{"formula": "ordered SnSe1.25S0.75", "sg": "No. 8", "case": "biaxially strained by -1% in the (010) plane", "xc": "DFT-r2SCAN", "remark": "doubtful", "harmonic mean of the directional hole effective masses [m0]": 0.713}
{"formula": "LuScTa2O8", "sg": "No. 3", "xc": "DFT-PBE", "remark": "doubtful", "harmonic mean of the directional hole effective masses [m0]": 2.551}
{"formula": "HfGeSi4N8", "sg": "No. 82", "case": "+0.5% [001] uniaxial strain", "xc": "GFN1-xTB (tight binding)", "remark": "doubtful", "harmonic mean of the directional hole effective masses [m0]": 6.458}
{"formula": "Sb3N5", "sg": "No. 63", "xc": "DFT-PBEsol", "remark": "doubtful", "harmonic mean of the directional hole effective masses [m0]": 1.108}
{"formula": "PbCl2", "case": "sheet, on the lattice of PbBr2", "xc": "DFT-PBEsol", "harmonic mean of the directional hole effective masses [m0]": 1.634}
{"formula": "ZrTiN2O", "sg": "Cc", "xc": "DFT-PBE", "harmonic mean of the directional hole effective masses [m0]": 1.484}
{"formula": "MgMn3S4", "sg": "No. 115", "xc": "DFT-PBEsol", "harmonic mean of the directional hole effective masses [m0]": 2.056, "highest spin magnetic moment among all atomic sites [Bohr magnetons]": 3.918}
{"formula": "Sr2CP2Cl2", "sg": "No. 12", "case": "biaxially strained by -3% in the (001) plane", "xc": "PW91", "harmonic mean of the directional hole effective masses [m0]": 0.920, "E_strained − E_unstrained [meV/atom]": 5.489, "average of the two in-plane principal stresses (tension taken as positive) [GPa]": -0.999}
{"formula": "HfZrSi2O8", "sg": "No. 71", "xc": "LAK", "harmonic mean of the directional hole effective masses [m0]": 1.733}
{"formula": "KLaZr2O6", "sg": "No. 123", "case": "under 2.5 GPa", "xc": "DFT-PBE", "remark": "doubtful", "harmonic mean of the directional hole effective masses [m0]": 1.628}
{"formula": "TiGe3O8", "sg": "No. 12", "case": "biaxially strained by -1% in the (010) plane", "xc": "DFT-PBEsol", "harmonic mean of the directional hole effective masses [m0]": 1.392, "E_strained − E_unstrained [meV/atom]": 2.527, "average of the two in-plane principal stresses (tension taken as positive) [GPa]": -3.827}
{"formula": "ScInSe3", "sg": "No. 156", "xc": "DFT (LDA)", "harmonic mean of the directional hole effective masses [m0]": 0.852}
{"formula": "ordered Sn0.75Si0.25O2", "sg": "No. 65", "case": "+3% (100) biaxial strain, out-of-plane dimension fixed", "xc": "GLLB-SC", "harmonic mean of the directional hole effective masses [m0]": 1.776}
{"formula": "ordered In0.5Al0.5As", "sg": "No. 156", "case": "+2.4% [0001] uniaxial strain", "xc": "DFT-PBEsol", "remark": "doubtful: the gap is so narrow that the bands may be inverted", "harmonic mean of the directional hole effective masses [m0]": 0.081}
{"formula": "Ba3ZrTi2O9", "sg": "No. 38", "case": "biaxially strained by +2% in the (001) plane", "xc": "DFT-r2SCAN", "remark": "doubtful", "harmonic mean of the directional hole effective masses [m0]": 1.502}
{"formula": "Sb2Se2Te", "case": "two-dimensional (2D) nanosheet, under an in-plane biaxial strain of -1.6%", "xc": "PBE+D3(BJ)", "harmonic mean of the directional hole effective masses [m0]": 0.227}